Simulation summary

compound, case, method, remark, "log10(θ) at adsorption-desorption equilibrium for the intact molecule, 250 °C, reactions ignored"
methylated a-SiO2 (SiOCH model) with 2.8 Si-CH3 and 1.4 OH per nm², "(tert-butylimido)tris(dimethylamido)tantalum adsorbed on a full inhibitor layer of (dimethylamino)trimethylsilane (bound by SiMe3(NMe2) + H* → SiC3H9* + C2H7N; 0.7 per nm²), 1.45 nm² slab cell, gas phase at 10 Pa", transition-state theory on r2SCAN+rVV10, not checked against measurements; one patch of a glass that a learned potential made; the slab may have a lower form; with estimated vibrations, -7.8
a-Si3N4 slab terminated by NH2 (4.3 nm⁻²) and NH (4.3 nm⁻²), "dicarbonyl(cyclopentadienyl)cobalt adsorbed, 1.16 nm² slab cell, gas phase at 10 Pa", transition-state theory on rev-vdW-DF2//r2SCAN+rVV10, not checked against measurements; one patch of a glass that a learned potential made; the slab has a lower form, -7.7
bare W(110), "methoxo(methyl)bis(methylcyclopentadienyl)hafnium adsorbed on a full inhibitor layer of bis(dimethylamino)dimethylsilane (bound by SiMe2(NMe2)2 → SiC4H12N* + C2H6N*; 1.3 per nm²), less one molecule per cell,, 1.48 nm² cell, gas at 10 Pa", transition-state theory on r2SCAN+rVV10, not checked against measurements; with estimated vibrations, 0.0